Within r2SCAN+rVV10 + transition-state theory with a kT/h prefactor, an O vacancy near the interface of an amorphous HfO2 layer on a MoS2 monolayer (1.6 Å into the amorphous HfO2 from interface 2, total charge 0, reaction: the O vacancy + H2 → 2 H on its cations) (remark: one path at one site in one model; a lower spin state wasn't relaxed; not checked against measurements) is found to have a log10 of the zero-point-corrected reverse rate per second (at 125 °C) of 5.9 and a log10 of the zero-point-corrected reverse rate per second (at 400 °C) of 9.0. Within HSE06-D3(BJ)//r2SCAN+rVV10 with a ωB97M-V cluster correction, the etch step (*Ge)GeF3 + HCl(g) → *GeH + GeClF3(g) (HCl breaking the last Ge-Ge back bond; once the site has reacted with 2 F2) on F-terminated Ge(100)-(2×1) (one F per dimer atom) (A_cell = 1.28 nm²) (remark: not checked against measurements; a better way to the gas may need less; may include the relief of strain in an etched pit; other bonds change too) is found to have a desorption energy of the gaseous product of 0.59 eV. Within rev-vdW-DF2//r2SCAN+rVV10, the etch step *Al + *OH + HCl(g) + H2O(g) → *Al-Cl + H2O(g) + H2O(g) (HCl turning OH into H2O, with H2O as the proton's relay) on hydroxylated α-Al2O3(1-102), with 4.1 terminal OH and 4.1 bridging OH per nm² (1.22 nm² cell) (remark: not checked against measurements; the path is probably at a poor site) is found to have a reaction energy (from the separated reactants to the separated products) of 0.01 eV and a reaction energy (from the separated reactants to the adsorbed products, before desorption) of -2.03 eV. Within optB88-vdW//rev-vdW-DF2, the reaction Sc(N(CH3)2)3* → Sc(CH3NCH2)(N(CH3)2)2* + H* on Al/Sc-terminated Al3Sc(111) precovered with 6.9 CH3 per nm² (2.03 nm² cell) (remark: the same calculation in rev-vdW-DF2 missed its lab check on clean surfaces' barriers; it binds differently on the clean surface) is found to have an energy of the transition state less that on the clean surface, both relative to the gas of 1.95 eV. one Sb adatom on H/Si(100)-(2×1) with H–Si–Si–H dimers (prior to any reaction with the substrate) was studied in HSE06+D3(BJ)//r2SCAN+rVV10 (remark: the same calculation in r2SCAN+rVV10 missed its lab check; rests on an intact structure that is metastable against reacting with the surface), where its binding energy against the free atom (positive if bound) equals 0.45 eV. Within RPBE on rescaled r2SCAN geometries, a substrate-free layer, 1.13 nm thick, parallel to the (112) plane of niobium arsenide in I41md (asymmetric slab of 10 atomic layers, ordered N adlayer of 3.2 atoms/nm² on the Nb-terminated top surface, T = 300 K, transport along [1-10]) (remark: not checked against measurements; functionals differ widely on its moments) is found to have a ballistic conductance per width (Fermi level shifted by -0.2 eV) of 2.38 G₀/nm, a ballistic conductance per width (Fermi level shifted by -0.1 eV) of 1.79 G₀/nm, a ballistic conductance per width (Fermi level shifted by +0.1 eV) of 2.27 G₀/nm and a ballistic conductance per width (Fermi level shifted by +0.2 eV) of 2.32 G₀/nm. An O atom (bonded to 3 Ga and 1 Zn; 3.41 Å from the defect) at an O vacancy holding one H (charge +1; as H on metal; the missing O was bonded to 2 Ga and 2 Zn; nearest metals Ga at 1.7 Å, Ga at 2.2 Å, Zn at 2.5 Å, Zn at 2.5 Å and Zn at 2.9 Å) in amorphous gallium zinc oxide with an atomic Ga:Zn ratio of 2:1 was studied in LAK on r2SCAN geometries (remark: such values missed their lab check; a learned potential made the glass), where its quadrupole coupling C_Q of ¹⁷O equals -1.43 MHz. The reaction AsH2C(CH3)3(g) + Cl* → AsHC(CH3)3* + HCl(g) (exchange with a surface group; the molecule's H atom bonds to the surface group's Cl atom, and the rest of the molecule stays on the surface) at a surface Ga atom on otherwise uncovered (110) surface of GaAs (H bonded to a neighbouring As, A = 1.35 nm² per cell) was studied in HSE06-D3(BJ)//r2SCAN+rVV10 (remark: not checked against measurements), where its adsorption energy before reaction (negative if bound) equals -1.30 eV and its reaction energy (from the separated reactants to the separated products) equals 0.61 eV. Within r²SCAN, a Zn atom (bonded to 4 O; 3.82 Å from the defect) at interstitial H (charge -1; as a hydroxyl; nearest metals Ga at 2.3 Å, Zn at 2.3 Å, Zn at 2.6 Å, Zn at 2.7 Å and Zn at 2.8 Å) in amorphous In-Ga-Zn oxide (In:Ga:Zn = 1:3:6) (remark: such values missed their lab check; a learned potential made the glass; metals trap two of the electrons, and in HSE06 such forms are almost never as stable as charge +1) is found to have a quadrupole coupling C_Q of ⁶⁷Zn of -18.9 MHz and a field-gradient asymmetry η of 0.68. The zinc–hydrogen complex (Zn_{Al}–H_{i}) in aluminum nitride (charge -1, spin 1/2, about Cs symmetry, nucleus: N with 4 Al at 1.88 to 1.91 Å, 2.33 Å from the atom with the most spin) was studied in HSE (remark: this charge is never the stable one), where its isotropic ¹⁴N hyperfine coupling a equals 8.62 MHz, its axial ¹⁴N hyperfine coupling b (A∥ = a + 2b) equals 2.92 MHz, its quadrupole coupling eQVzz/h of ¹⁴N equals -0.09 MHz, its net spin on the atom (in its Voronoi cell) equals 0.052 electrons, its net s spin on the atom (in its PAW sphere) equals 0.004 electrons and its net p spin on the atom (in its PAW sphere) equals 0.035 electrons. Within r2SCAN on HSE06 geometries, the lanthanum–scandium complex (La_{Zr}–Sc_{Zr}) in monoclinic zirconium oxide (-1 charge state, S = 1/2, symmetry close to C1) (remark: this charge is never the stable one) is found to have a net spin on all the La atoms of 0.02 electrons, a net spin on all the O atoms of 1.01 electrons, a net spin on all the Sc atoms of -0.01 electrons and a net spin on all the Zr atoms of -0.02 electrons. An O atom (bonded to 2 In, 1 Ga and 1 Zn; to 2 In and 1 Zn without the defect; 1.64 Å from the defect) at an O vacancy with one H 3.9 Å away (charge -1; as H on metal; the missing O was bonded to 2 In and 1 Zn; the metals nearest to the vacant site are Ga at 1.1 Å, Zn at 1.8 Å, Zn at 2.0 Å, In at 3.3 Å and Zn at 3.4 Å) in amorphous phase of In-Ga-Zn-O with 3:1:1 cation stoichiometry was studied in r²SCAN (remark: not checked against measurements; a learned potential made the glass; it may ionize in a larger cell; metals trap two of the electrons, and in HSE06 such forms are almost never as stable as charge +1; without the cell's charged background, about 0.2 eV higher per unit of positive charge; with the core hole its sign may differ), where its initial-state O 1s binding-energy shift (relative to its element's mean in the defect-free film) equals -0.07 eV and its initial-state O 1s binding-energy shift (relative to the same atom without the defect) equals 0.24 eV. A surface Ta atom (bonded to 3 N, and to O and Mo of the adsorbate; level with the adsorbate-free surface's top heavy atom; one of 2 alike) beside reacted MoO2Cl2 (split into ClMo (on Ta), 2 × O (on Ta) and Cl (on Ta)) on bare θ-TaN(0001), ending in Ta (θ = 1.12 nm⁻²) was studied in r2SCAN+rVV10 (remark: the surface is metastable, as it has a lower form; other products may be lower), where its shortest bond length Ta-N equals 2.25 Å, its longest bond length Ta-N equals 2.27 Å, its bond length Ta-O (to the adsorbate) equals 2.05 Å and its bond length Ta-Mo (to the adsorbate) equals 2.57 Å. Interstitial platinum in gallium(III) nitride (charge +1, spin 1/2, about C1 symmetry, nucleus: N with 3 Ga at 1.90 to 2.10 Å and 1 Pt at 1.95 Å, 1.95 Å from the atom with the most spin) was studied in PBEsol on HSE06 geometries, where its isotropic ¹⁴N hyperfine coupling a equals 8.54 MHz, its axial ¹⁴N hyperfine coupling b (A∥ = a + 2b) equals 13.6 MHz, its quadrupole coupling eQVzz/h of ¹⁴N equals -1.36 MHz and its net spin on the atom (in its Voronoi cell) equals 0.279 electrons. An ordered monolayer of the alcohol C4H10O (R-OH → RO* + ½ H2, R = butyl) on unmodified rhodium (111) (4.6 molecules per square nanometre, with 2 in the computational cell) was studied in rev-vdW-DF2 (remark: not checked against measurements), where its reaction energy per molecule (from the uncoated surface and the gas, negative if favourable) equals -0.53 eV, its reaction energy per area (from the uncoated surface and the gas, negative if favourable) equals -2.5 eV/nm² and its work function of the uncoated surface equals 5.46 eV. (CH3)2NNH2 adsorbed on Ru(0001) precovered with 1.3 PhEt per nm² (1.59 nm² cell, PhEt: ethylbenzene) was studied in r2SCAN+rVV10//rev-vdW-DF2 (remark: the same calculation in rev-vdW-DF2 missed its lab check on clean surfaces), where its adsorption energy (negative if bound) equals -1.64 eV. the aqueous conversion of [Mg(C3H2O4)(OH)(H2O)3]⁻ (octahedral, singlet, ligand bound by 2 carboxyl O) to [Mg(C3H2O4)(OH)(H2O)2]⁻ (trigonal bipyramidal, singlet, ligand bound by 2 carboxyl O) (balanced by liquid water; ligand, in any protonation state: malonate) was studied in LC-ωPBE-D3(BJ)/SMD//B3LYP-D4 with no outer waters (remark: not checked against measurements), where its standard Gibbs energy change at 25 °C equals -8.0 kJ/mol. Within r2SCAN+rVV10, a (100) superlattice of anatase TiO2 and GeO2 (2 and 2 cation planes in turn, stress-free, space group Pmna, the ideal anatase cell's axes) (remark: this method missed its lab check) is found to have a soft-mode frequency along a of 297 cm-1, a soft-mode frequency along b of 286 cm-1, a soft-mode frequency along c of 323 cm-1, a soft-mode share of the ionic permittivity along a of 0.51, a soft-mode share of the ionic permittivity along b of 0.52 and a soft-mode share of the ionic permittivity along c of 0.24. the gas-phase silylation Ti(CH3)2Cp2 + SiH4 → Ti(SiH3)(CH3)Cp2 + CH4 was studied in ωB97X-D3(BJ), where its Ti-Si distance (new bond in the first product) equals 2.49 Å, its Ti-Si Mayer bond order (new bond in the first product) equals 0.83, its Hirshfeld charge on the Ti in the first product equals 0.23 e, its H-C distance (new bond in the second product) equals 1.10 Å and its H-C Mayer bond order (new bond in the second product) equals 1.00. In-doped polar orthorhombic HfO2 (Pca2₁) with In on 6.25% of cation sites and charge-compensating vacancies on 1.56% of O sites (Hf30In2O63 SQS supercell, one configuration, matched to the polar phase's (001) plane at +2% biaxial strain, own lowest-energy orientation) was studied in GGA-PBEsol (remark: not checked against measurements), where its energy relative to the polar Pca21 film equals -13.5 meV per formula unit. Within ωB97X-D3(BJ), the transition state of the gas-phase protolysis MoH2(EtCp)2 + HCl → MoH2(EtCp)Cl + EtCpH (singlet path; EtCpH: 1-ethylcyclopentadiene) is found to have a magnitude of the imaginary frequency of 322 cm-1 and a total Hirshfeld charge on the first reactant's atoms of 0.52 e. A substitutional lanthanum dopant in cubic diamond (carbon) (q = +1) was studied in r2SCAN + T-matrix (remark: not checked against measurements), where its lowest resonant phonon-scattering frequency (sharp or broad, from the scattering phase shifts) equals 5.3 THz. The ligand transfer F* + BF2Cl → Cl* + BF3, which hands Cl to a top Hf atom (originally bonded to 6 F) on HfF4(100) surface (1.52 nm² slab cell) was studied in r2SCAN+rVV10 (remark: this method missed its lab check on barriers; a more strongly bound state lies off this path), where its overall barrier (largest rise from any state to a later one, desorption included) equals 0.48 eV. The reaction Ga* + F* + HCOOH(g) → Ga(HCOO)* + HF(g) at the added Ga atom (originally bonded to 6 F) on GaF3(01-12) with an extra GaF3 formula unit (2.01 nm² slab cell) was studied in rev-vdW-DF2//r2SCAN+rVV10 (remark: not checked against measurements; a state may be metastable), where its reaction energy of the ligand's uptake equals -0.59 eV. a bilayer of GaSe-type GaInS2 (S-Ga-In-S from the bottom) on SnS2 in AbC BaaB stacking (sites lettered from the bottom, anions in capitals, strained to a common lattice) was studied in rev-vdW-DF2 with spin-orbit coupling (remark: not checked against measurements), where its valence band maximum relative to the vacuum above (at 0.28 of the way from Γ to K) equals -6.679 eV, its share of the valence band maximum on layer 1 from the bottom equals 11 %, its share of the valence band maximum on layer 2 from the bottom equals 89 %, its conduction band minimum relative to the vacuum above (at M) equals -5.872 eV, its share of the conduction band minimum on layer 1 from the bottom equals 99 % and its share of the conduction band minimum on layer 2 from the bottom equals 1 %. the surface reaction AlH(CH3)2* → Al(CH3)2* + H* on aluminum-terminated Al3Ti(110) precovered with 3.6 N(CH3)2/nm² (slab cell with a surface area of 1.4 nm²) was studied in rev-vdW-DF2 (remark: this method missed its lab check on clean surfaces' barriers; the layer rearranges into a higher form than its reference, and a lower one may exist; only an estimate, as no saddle converged; it binds differently on the clean surface), where its energy of the transition state less that on the clean surface, both relative to the gas equals -0.04 eV. an individual manganese atom adsorbed on the (111) surface of copper under an equibiaxial compressive strain of 3% was studied in GGA-PBEsol (remark: not checked against measurements), where its hopping diffusion barrier in the easiest direction equals 0.021 eV. Within r²SCAN, an O atom (bonded to 3 In and 1 Zn; 3.29 Å from the defect) at interstitial H (charge -1; as a hydroxyl; nearest metals In at 2.6 Å, In at 2.8 Å, In at 2.8 Å, In at 2.8 Å and In at 2.8 Å) in amorphous indium zinc oxide with an atomic In:Zn ratio of 5:1 (remark: not checked against measurements; a learned potential made the glass; it may ionize in a larger cell; metals trap two of the electrons, and in HSE06 such forms are almost never as stable as charge +1; includes a lasting rearrangement of the glass; without the cell's charged background, about 0.2 eV higher per unit of positive charge; with the core hole its sign may differ) is found to have an initial-state O 1s binding-energy shift (relative to its element's mean in the defect-free film) of 0.50 eV and an initial-state O 1s binding-energy shift (relative to the same atom without the defect) of 0.11 eV. Interstitial platinum in ordered Hf0.5Zr0.5O2 in Cmmm (each chemical potential set to the energy per atom of the pure element) was studied in HSE (remark: a lower state may be missing; a hybrid suits this metal reservoir poorly; not checked against measurements), where its formation energy with Fermi level at valence band top (charge -4) equals 22.91 eV. near-surface diffusion of F deeper into Co/Si-terminated CoSi2(110) (4.9 fluorine adatoms per square nanometer (4 per cell), all left on the surface but the most weakly bound, which moves from its best surface site to its best buried site no deeper than 2.15 Å) was studied in rev-vdW-DF2 (remark: not checked against measurements), where its overall barrier (without zero-point energy) equals 4.02 eV, its zero-point correction to the barrier equals -0.02 eV and its rate prefactor (300 °C) equals 2.4e+12 s⁻¹. Within LAK on r2SCAN geometries, Zn2SnO4 (P4122) with Mo on 12.5% of the Sn sites (1.5×10²¹ cm⁻³) (periodic array of neutral dopants, at the undoped r2SCAN lattice, no spin-orbit coupling) (remark: not checked against measurements; one dopant per cell can't show mixed charge states) is found to have a number of free carriers per dopant in the host's bands of 0.00. Within HSE, sulfur substituting for oxygen in magnesia (charge +3, spin 1/2, about C1 symmetry, nucleus: O with 6 Mg at 2.08 to 2.17 Å, 3.35 Å from the atom with the most spin) (remark: this charge is never the stable one) is found to have a principal ¹⁷O hyperfine value (smallest in size) of 1.33 MHz, a principal ¹⁷O hyperfine value (middle in size) of 1.35 MHz, a principal ¹⁷O hyperfine value (largest in size) of -6.99 MHz and a core-polarization part of the isotropic ¹⁷O hyperfine coupling of 2.22 MHz.